First-principles data

When the etch step (*Si)(*SiH)2SiF + F2(g) → (*Si)(*SiH)SiF2 + *SiHF (F2 breaking the Si-Si chain bond) on H/Si(110) at a coverage of one H on every top-layer Si atom (periodic slab with a lateral area of 1.25 nm²) is calculated with r2SCAN+rVV10 (remark: the molecule's second half may instead land elsewhere or escape), the zero-point energy difference, product minus isolated reactants is 0.10 eV. We ran r2SCAN+rVV10 on the etch step (*Ge)2SiH2 + H(g) → (*Ge)SiH3 + *Ge• (H• breaking the Si-Ge back bond, from the Si side; once the site has reacted with 1 H2) on Si₀.₅Ge₀.₅(100) 2×1 with a single H bonded to each dimer atom (initial bond lengths at one Si site: Si–H 1.49 and 1.49 Å, Si–Ge 2.38 and 2.38 Å, cell area 1.22 nm²) (remark: one random arrangement of the alloy) and found that its difference in zero-point vibrational energy between the product and the separated reactants is 0.19 eV. When the reaction O-H* + O-Zr(NMe2)3* → (O)2Zr(NMe2)2* + HNMe2 (later ligand exchange; following O-H* + Zr(NMe2)4 → O-Zr(NMe2)3* + HNMe2; the grafted Zr is bonded to one O of the surface) on amorphous SiO₂ with 4.1 OH/nm² (1.45 nm² slab cell) is calculated with r2SCAN+rVV10 (remark: may be largely strain; one patch of a glass that a learned potential made; other bonds change too), the change in the reaction energy on including ZPE, with the products fully separated is 0.03 eV.